Computed values

compound; symmetry; system; theory; remark; PAW-sphere p spin population of the atom [electrons]
α-quartz silicon dioxide; P3221; Sn_Si–Cu_i pair, charge 0, spin 1/2, about C1 symmetry, nucleus: O with 1 Si at 1.59 Å and 1 Sn at 1.97 Å, 1.97 Å from the atom with the most spin; HSE06 hybrid DFT; this charge is never the stable one; 0.112